First-principles data

Bi$_3$Cs$_{12}$Sb (Pm$\bar{3}$m) was studied in PET-OMAD-S+D3(BJ) (machine-learned potential) (remark: doubtful: the cell and its end members may not have kept one structure), where its alloy formation enthalpy from the Fm$\bar{3}$m parent compounds Cs$_3$Sb and Cs$_3$Bi equals 0.524 meV atom⁻¹.